compound & symmetry & theory & remark & result \\
\hline
Zr5In3Ga & P63/mcm, #193 & r2SCAN & - & Zr–Ga nearest-neighbor distance 2.73 Å; Zr–Zr nearest-neighbor distance 2.96 Å; Zr–In nearest-neighbor distance 2.98 Å \\
CoSi3P3 & P21, #4 & r2SCAN & - & electron m* (∥ b) 0.47 m_e; effective mass of conduction electrons along a direction inclined 18° to the reciprocal lattice vector a* 0.86 m_e; me* (18° from [001]) 2.3 m_e \\
MgVCl4 & P2/m, #10 & r²SCAN+U+rVV10 shifted to the HSE06 gap & - & zero-frequency electronic refractive index 1.78; electronic part of the relative permittivity (εel) 3.16; 589 nm refractive index 1.80; long-wavelength birefringence 0.049; optical birefringence at 589 nm 0.054; constringence 47 \\
HgVAsO6 & P312, #149 & r²SCAN shifted to the HSE06 gap & - & zero-frequency electronic refractive index 2.42; electronic part of the relative permittivity (εel) 5.86; 589 nm refractive index 2.61; long-wavelength birefringence 0.104; optical birefringence at 589 nm 0.104; photon energy at which the direct absorption coefficient reaches 1 μm⁻¹ 2.76 eV \\
Nb4Co4Si7 & I4/mmm, #139 & r2SCAN & metallic, and in good metals electrons carry most of the heat & electronic thermal conductivity from the Wiedemann–Franz law at 300 K 11 W m-1 K-1; ratio of bulk to shear moduli (K/G) 1.63; longitudinal wave velocity 7.73 km s⁻¹; shear-wave speed cs 4.49 km s⁻¹; mean sound velocity vm 4.98 km s⁻¹; Debye temperature TD 633 K; κL,min 1.7 W m-1 K-1 \\
La2Pt3Sn5 & Cmc21, #36 & r2SCAN & - & volume per atom 23.1 A^3/atom \\
Y2UN3 & Immm, #71 & r2SCAN & - & magnetic moment 0.00 μB/atom \\
Sr2Pt3Al8 & P42/nmc, #137 & r2SCAN & - & calculated VBM–CBM gap 0.00 eV \\
TbRh3B2 & P6/mmm & r2SCAN & - & imaginary dielectric function ε2 (interband only) at 3 eV 13; imaginary dielectric function ε2 (interband only) at 5 eV 8.2 \\
Cd2OS & Cmc21, #36 & r2SCAN & - & energy separation between the two highest valence bands 0.00 eV \\
TlF3 & Im-3 & r2SCAN & - & energy separation between the two highest valence bands 0.00 eV \\
LaTiNbO6 & C2, #5 & r2SCAN & - & 44 component of the elastic stiffness tensor in Voigt notation 71.9 GPa; 55 component of the elastic stiffness tensor in Voigt notation 72.5 GPa; 66 component of the elastic stiffness tensor in Voigt notation 36.5 GPa; 15 component of the elastic stiffness tensor in Voigt notation -32.3 GPa; 25 component of the elastic stiffness tensor in Voigt notation -21.1 GPa; 35 component of the elastic stiffness tensor in Voigt notation -46.3 GPa \\